1. Ga<sub>4</sub>GeSb<sub>2</sub>Te (I-42m): r²SCAN E<sub>form</sub> -0.23 eV atom⁻¹
2. Ca2AuAs (Fm-3m): PET-OMAD-S (machine-learned potential) E<sub>form</sub> -0.96 eV atom⁻¹
3. RbCdSbBr3Cl3 (P1): SOGGA E<sub>form</sub> -1.15 eV atom⁻¹
4. cobalt disilicide (CoSi<sub>2</sub>) (I4/mcm): r²SCAN E<sub>form</sub> -0.21 eV atom⁻¹ [expt.: CoSi2 (Fm-3m): formation enthalpy = -24.6 kcal/mol (298 K)]
5. silver thiophosphate (Ag<sub>3</sub>PS<sub>4</sub>) (Pmn2<sub>1</sub>): HSE E<sub>form</sub> -0.29 eV atom⁻¹
6. Cd<sub>2</sub>SnSSe<sub>2</sub> (P3m1): HSE E<sub>form</sub> -0.51 eV atom⁻¹
7. rubidium palladium fluoride (Rb<sub>2</sub>PdF<sub>6</sub>) (P-3m1): r²SCAN E<sub>form</sub> -2.34 eV atom⁻¹
8. In2Ag2SeSTe2 (No. 1): HSE E<sub>form</sub> -0.47 eV atom⁻¹
9. RbK3SeSO6 (P3m1): GGA-PBEsol E<sub>form</sub> -1.63 eV atom⁻¹
10. silver zinc gallium sulfide (AgZn<sub>2</sub>GaS<sub>4</sub>) (I-42m): SevenNet-0 (machine-learned potential) E<sub>form</sub> -0.65 eV atom⁻¹
11. intermetallic CoNi<sub>3</sub>Al<sub>2</sub> (P2/m): optB88-vdW (remark: doubtful: it includes the strain energy of another functional's geometry) E<sub>form</sub> -0.41 eV atom⁻¹
12. intermetallic IrPtCu (P4/nmm): LDA E<sub>form</sub> -0.04 eV atom⁻¹